Simulation summary

formula & space group & theory & refractive index in the long-wavelength limit & high-frequency dielectric constant & optical constant n at 589 nm & long-wavelength birefringence & optical birefringence at 589 nm & Abbe coefficient \\
\hline
triclinic Fr$_2$KGdF$_6$ & P-1 & r2SCAN shifted to the HSE06 gap & 1.51 & 2.27 & 1.51 & 0.000 & 0.000 & 90 \\